## Ti6SnBi2 in P-62m, hexagonal
r2SCAN results
unscreened plasma energy of free electrons: 1.36 eV
least unscreened plasma energy over polarisations: 1.27 eV
lowest plasmon: 16.54 eV
sunlight absorbed by an opaque piece: 45 %
daylight through a 10 nm film: 31 %
width of hyperbolic range: 0.00 eV